First-principles data

r2SCAN run on tetragonal AcCuNb2O7 (space group I-4m2, #119) finished: theoretical density = 6.59 g/cm3, formation energy with respect to competing phases = 84 meV/atom, E_coh = 6.41 eV atom⁻¹
r2SCAN run on tetragonal Al8Ce (space group I4/mmm, #139) finished: formation energy = -0.1 eV atom⁻¹
r2SCAN run on rhombohedral LaN3W (space group R3c, #161) finished: theoretical density = 9.34 g/cm3, formation energy with respect to competing phases = -93 meV/atom, E_coh = 6.47 eV atom⁻¹
r²SCAN+U+rVV10 run on Mo2IBrCl4 (space group Amm2) finished: net magnetization = 0.0 Bohr magnetons per atom
HSE06 run on rhombohedral CdHfO3 (space group R3c, #161) finished: calculated minimum direct band gap = 4.07 eV, theoretical density = 8.80 g/cm3, formation energy with respect to competing phases = 7 meV/atom
HSE06 run on tetragonal BaO4S (space group I4/mmm, #139) finished: formation energy = -2.1 eV atom⁻¹; vs experiment: BaO4S (Pnma): formation enthalpy -1465 kJ/mol (298.15 K)
r2SCAN run on monoclinic Ag4K2Se3 (space group C2/m, #12) finished: theoretical density = 5.49 g/cm3, formation energy with respect to competing phases = -12 meV/atom, E_coh = 2.94 eV atom⁻¹
r²SCAN+D4 run on orthorhombic GeS finished: net magnetization = 0.0 Bohr magnetons per atom
r²SCAN+rVV10 run on orthorhombic CrSbSe3 (space group Pnma, #62) finished: theoretical density = 5.81 g/cm3, E_coh = 3.52 eV atom⁻¹
r²SCAN+U run on rhombohedral CrF6Mg (space group R-3, #148) finished: largest site-resolved magnetic moment = 1.64 μ_B, volume magnetization μ_0M = 0.24 T, magnetic energy difference ΔE = E_other − E_FM (lowest-energy other order) = 1 meV per magnetic atom
r²SCAN+rVV10 run on rhombohedral Ge2Te3 (space group R3, #146) finished: theoretical density = 3.64 g/cm3, formation energy with respect to competing phases = 76 meV/atom, E_coh = 3.11 eV atom⁻¹
r2SCAN run on Na3FeN2 (space group P42/mnm) finished: V/N = 17 Å^3/atom
HSE06 run on SrBeP4O12 (space group C2) finished: calculated energy band gap = 6.5 eV
r²SCAN+rVV10 run on tetragonal I4S5Se4V4 (space group P4/nmm, #129) finished: V/N = 28 Å^3/atom
PBEsol run on HgCdO2 (space group R-3m) finished: calculated energy band gap = 0.4 eV
r²SCAN+rVV10 run on thorium brannerite (O6ThTi2) finished: formation energy = -3.7 eV atom⁻¹; vs experiment: formation enthalpy -3095 kJ/mol (monoclinic (thorutite), 298 K)
r2SCAN run on monoclinic As2CaCu2Na2 (space group Pm, #6) finished: V/N = 23 Å^3/atom
r²SCAN+rVV10 run on trigonal Br9Cs3Sb2 (space group P-3m1, #164) finished: elastic shear modulus = 8.5 GPa, tensile modulus = 22 GPa
r²SCAN+U run on Mg3Fe3O8 (space group C2/m) finished: theoretical density = 4.20 g/cm3, formation energy with respect to competing phases = 46 meV/atom
HSE06 run on rhombohedral O6PbSrTaTl (space group R3, #146) finished: calculated minimum direct band gap = 3.49 eV
PBE run on hexagonal GaMgY (space group P-62m, #189) finished: calculated energy band gap = 0.0 eV
the RPA on formation and cohesion (on PBEsol's orbitals) run on tetragonal BBeGaS4 (space group I-4, #82) finished: E_f (RPA) = -0.86 eV atom⁻¹, RPA cohesive energy = 4.01 eV atom⁻¹
r2SCAN run on monoclinic CsCuF6Pd (space group C2/c, #15) finished: formation energy with respect to competing phases = 14 meV/atom
r²SCAN+U, with Eu²⁺ and U = 5 eV run on monoclinic EuKPSe4 (space group P21/m, #11) finished: r2SCAN+U energy of the lowest unoccupied 4f state = 10.0 eV, top of the occupied 4f states (r2SCAN+U) = -0.3 eV
r2SCAN run on tetragonal Cl2F2K2Zn (space group I4/mmm, #139) finished: net magnetization = 0.0 Bohr magnetons per atom
r2SCAN run on hexagonal FeHfP (space group P-62m, #189) finished: V/N = 14 Å^3/atom
HSE06 run on monoclinic Cs2InO3Rb (space group C2/m, #12) finished: calculated minimum direct band gap = 3.56 eV
HSE06 run on tetragonal AlKTe2 (space group I-4m2, #119) finished: calculated minimum direct band gap = 2.23 eV
r²SCAN+rVV10 run on triclinic ClINb (space group P-1, #2) finished: net magnetization = 0.0 Bohr magnetons per atom
r²SCAN+D4 run on orthorhombic BiCl3 (space group Cmc21, #36) finished: net magnetization = 0.0 Bohr magnetons per atom
PBE run on orthorhombic B8Cu7Ti5 (space group Pmmm, #47) finished: net magnetization = 0.0 Bohr magnetons per atom
DD-RSH-CAM with spin-orbit coupling run on tetragonal Al3NaP2Se2 (space group P-4m2, #115) finished: calculated energy band gap = 3.1 eV